PBE+D3(BJ) gives InBi2SbTe4Se2 [Cm] an excess enthalpy over a mechanical mixture of Cm Bi2InSbTe6 and Cm Bi2InSbSe6 of 7.603 meV atom⁻¹.
optB88-vdW gives MoNbS4 [P-6m2] a density of states within about 0.4 eV of the Fermi energy of 0.366 states/eV per atom.
PBE+D3(BJ) predicts that the point defect Te_I (next to 2 Cd) in ordered Cd0.5Hg0.5I2 [P-4m2] (sublattice concentration 1/16) has a net spin magnetisation per cell of 1 Bohr magnetons and a largest local magnetic moment (spin contribution) of 0.324 Bohr magnetons.
DFT-PBEsol predicts that Ga4PSb3 [Amm2] has a volume of 26.3 Å³ per atom.
PBE+D3(BJ) predicts that a nanosheet of 4H-stannic selenide (1L) has a mean nearest-neighbour (NN) spacing of 2.724 angstrom, a thickness between the outermost atoms of 3.198 angstrom and a length of lattice vector a of 3.819 angstrom.
PW91 predicts that W3MoSe5STe2 [Pm] (remark: doubtful: it includes the strain energy of another functional's geometry) has a ΔHf of -0.49 eV atom⁻¹.
DFT-PBEsol gives the (100) surface of WMo [Cmmm] (9.5 Å film) a density of states within about 0.2 eV of the Fermi energy of 1.036 states/eV per atom.
DFT-PBEsol gives the point defect S_P (next to 2 Nb and 4 Ta) in ordered Ta0.5Nb0.5P [Pmm2] (25% S doping) a length of lattice vector a of 3.289 angstrom, a unit-cell edge length b of 3.284 angstrom, a c of 5.699 angstrom, an average nearest-neighbor distance at the 6-coordinate dopant site of 2.513 angstrom and a change in average atomic volume of -0.789 %.
DFT-PBEsol gives a sheet of TaMoSe4 [Cm] (1 layer) a work function Φ of 5.46 eV.
SevenNet-l3i5 (machine-learned potential) predicts that the SnHfS4(110) surface [I4_1/a] (film 4.4 angstroms in thickness) has a γ_surf of 0.20 J m⁻².
Stillinger-Weber (force field) predicts that CdZn4S4Se [Cm] has a polycrystalline transverse sound velocity of 2.645 km s⁻¹ and a Debye temperature derived from elastic moduli of 317.2 K.
DFT-PBE gives a neutral S interstitial in LaMo6S8 [R-3] (30-atom cell, from the pure elements) a ΔEf of 1.87 eV.
r²SCANh gives the (010) surface of HfSiO4 [Cmmm] (9.8 Å film) a theoretical lowest direct bandgap of 2.504 eV.
PET-MAD-S 1.6+D3(BJ) (machine-learned potential) gives the PtTiSi(001) surface [Pnma] (film 14.7 angstroms in thickness) a γ_surf of 2.85 J m⁻².
DFT-PBEsol gives Ge3SnSi2N8 [Pm] a density ρ of 4.873 g cm⁻³, a mean nearest-neighbour (NN) spacing of 1.802 angstrom, a length of lattice vector a of 7.945 angstrom, a unit-cell edge length b of 3.077 angstrom, a c of 8.068 angstrom and a β (conventional cell) of 119.3 °.
PBE0@PBE predicts that the (110) surface of chalcopyrite AgGaSe2 [I-42d] (4.2 Å film) has a theoretical lowest direct bandgap of 4.086 eV. Experimentally, bulk AgGaSe2 (chalcopyrite, I-42d) has a band gap of 1.74 eV (direct).